First-principles data

Crystal	Symmetry	Theory	Result
CsFeO$_{2}$	Pnma	r2SCAN+U	magnetic moment per atom 0.00 Bohr magnetons per atom
Rb$_{2}$Pd$_{3}$Se$_{4}$	Fmmm	r²SCAN	average volume per atom 27.5 A^3/atom